DFT results

When a substrate-free ZrO₂ film 6 cation layers thick, cut parallel to the (-111) plane of the monoclinic P21/c crystal (clean film with 2 Gd on the Zr sublattice and 1 O vacancy per cell (A = 44 Å²), Gd in the second-outermost cation layer) is calculated with r²SCAN+rVV10 (remark: this method missed its lab check; includes a move of the O vacancy to the surface), the segregation energy referenced to dopants in the middle of the film (negative when segregation is favored) is -0.545 eV per Gd.
We ran r²SCAN+rVV10 on a slab model of the tetragonal HfO₂ (101) surface (P42/nmc, free-standing, 6 cation layers) (indexed on a 3.6 × 3.6 × 5.2 Å cell, with 2 H2O taken up on each face, doped with 2 Gd for Hf and 1 O vacancy per 45 Å² cell, dopants in the outermost cation layer at the face with the lower vacuum level before doping) (remark: this method missed its lab check; includes the doped film's leaving its phase; the doped film is only metastable with the dopants in the middle) and found that its segregation energy referenced to dopants in the middle of the film (negative when segregation is favored) is -0.422 eV per Gd.